| formula | symmetry | case | experimental value | functional | result |
|---|---|---|---|---|---|
| BAl2N3 | Cc, #9 | -1% biaxial strain in the (100) plane | - | r2SCAN meta-GGA | unit-cell edge length a 5.042 Å; b-axis lattice constant 8.720 Å; cell length c 4.956 Å; theoretical density 3.423 g/cm³; nearest-neighbor distance averaged over all atoms 1.681 Å; min. N–1NN distance 1.584 Å |
| Ba3Mg2 | P-3m1 | - | - | r2SCAN meta-GGA | unit-cell edge length a 6.154 Å; cell length c 7.555 Å; theoretical density 3.086 g/cm³; nearest-neighbor distance averaged over all atoms 3.616 Å |
| RbKBr2 | Fm-3m, #225 | - | - | r2SCAN meta-GGA | unit-cell edge length a 8.116 Å; theoretical density 3.533 g/cm³; nearest-neighbor distance averaged over all atoms 3.514 Å |
| chalcopyrite copper gallium ditelluride | - | - | a = 5.99 Å (chalcopyrite, X-ray diffraction), density = 5.99 g/cm³ (chalcopyrite) | HSE06 hybrid DFT | unit-cell edge length a 6.063 Å; cell length c 12.03 Å; theoretical density 5.834 g/cm³; nearest-neighbor distance averaged over all atoms 2.607 Å; min. Te–1NN distance 2.595 Å; longest center-to-vertex distance in the Te coordination polyhedron 2.642 Å |
| YWN3 | P2_1/m, #11 | - | - | DFT (PBEsol) | unit-cell edge length a 5.684 Å; b-axis lattice constant 3.605 Å; cell length c 7.892 Å; theoretical density 6.795 g/cm³; nearest-neighbor distance averaged over all atoms 1.960 Å; lattice parameter β (conventional cell) 108.0 ° |
| Mo2Ru3Ir2Rh | Amm2, #38 | - | - | r2SCAN meta-GGA | unit-cell edge length a 4.356 Å; b-axis lattice constant 5.469 Å; cell length c 9.459 Å; theoretical density 14.48 g/cm³; nearest-neighbor distance averaged over all atoms 2.686 Å |
| CdPbGeO4 | Pmc2_1, #26 | -0.8% biaxial strain in the (100) plane | - | r2SCAN meta-GGA | unit-cell edge length a 3.314 Å; b-axis lattice constant 9.848 Å; cell length c 5.931 Å; theoretical density 7.827 g/cm³; nearest-neighbor distance averaged over all atoms 2.083 Å; min. Ge–1NN distance 1.887 Å |
| TaNbAsP | Pmm2, #25 | -1% biaxial strain in the (001) plane | - | r2SCAN meta-GGA | unit-cell edge length a 3.351 Å; b-axis lattice constant 3.360 Å; cell length c 11.71 Å; theoretical density 9.569 g/cm³; nearest-neighbor distance averaged over all atoms 2.553 Å; min. Ta–1NN distance 2.520 Å |